According to r²SCAN, the (10-10) surface plane of FeCo5 (P-62m, #189) (3.7-Å-thick slab) has an average DOS within approximately ±0.2 eV of the Fermi level of 0.942 states/eV per atom and a largest on-site spin moment of 2.804 Bohr magnetons. At the HISS level, Ba2CrO3F (P4/nmm, #129) shows a calculated energy band gap of 4.63 eV.